Calculated properties

| Compound | Symmetry | System | Method | Computed band gap [eV] |
|---|---|---|---|---|
| tetragonal Sn₂Ir₂Ba | P4/nmm | (100) face, 9.1 Å thick film | hybrid DFT (HSE06) | 0.00 |